First-principles data

triclinic HoWO₄Br (#2) by DFT-r2SCAN → shear modulus 25 GPa, Young's modulus 67 GPa
CsWO3F (P-1) by DFT-r2SCAN → shear modulus 13 GPa, Young's modulus 33 GPa
orthorhombic Ta₂Pd₃Te₅ (#62) by r²SCAN+rVV10 → shear modulus 23 GPa, Young's modulus 58 GPa
cubic ScCoSb (#216) by DFT-r2SCAN → shear modulus 61 GPa, Young's modulus 150 GPa
CdZn3P8 (C2) by r²SCAN+rVV10 → shear modulus 42 GPa, Young's modulus 106 GPa
orthorhombic Bi₂O₃ (#60) by DFT-r2SCAN → shear modulus 23 GPa, Young's modulus 56 GPa; vs experiment: Bi2O3 (β (tetragonal)): Young's modulus 90 GPa (490 nm film on fused quartz, (021) oriented, nanoindentation)
Sr7Cu24PtO32 (Cmm2) by r²SCAN+U → shear modulus 43 GPa, Young's modulus 112 GPa
tetragonal Ni₄Pd₂In₂N (#139) by DFT-r2SCAN → shear modulus 54 GPa, Young's modulus 147 GPa
Ag2SiSe3 (Imm2) by DFT-r2SCAN → shear modulus 9 GPa, Young's modulus 26 GPa
Sc2AgZn (P4/mmm) by DFT-r2SCAN → shear modulus 43 GPa, Young's modulus 111 GPa
tetragonal Ru₂AlGeSi (#123) by DFT-r2SCAN → shear modulus 112 GPa, Young's modulus 281 GPa
BaSrAlTaO6 (F-43m) by DFT-r2SCAN → shear modulus 113 GPa, Young's modulus 281 GPa
rhombohedral ZnAl₂SiO₆ (#146) by r²SCAN+U → shear modulus 137 GPa, Young's modulus 348 GPa
cubic Ni₂TiO₄ (#227) by r²SCAN+U+rVV10 → shear modulus 74 GPa, Young's modulus 198 GPa
tetragonal Hf₂ZrC₂N (#129) by DFT-PBEsol → shear modulus 191 GPa, Young's modulus 459 GPa
rhombohedral ordered MgHf₀.₅Ti₀.₅O₃ (#146) by r²SCAN+U → shear modulus 97 GPa, Young's modulus 247 GPa